SiO$_{2}$ with an amorphous structure, reaction Si-O + H2 → Si-H + H-O of one molecule with one Si-O bond, mean from a sample of 3 typical bonds by PBE0-D3(BJ) on r2SCAN+rVV10 geometries (remark: barely checked against measurements; a learned potential made the glass; probably about 0.2 eV too low, to judge by coupled cluster on molecules) -> saddle-point energy (isolated molecule + pristine glass taken as zero) 2.61 eV, barrier to reaction from the molecule's energetically most favourable state beside the bond 2.73 eV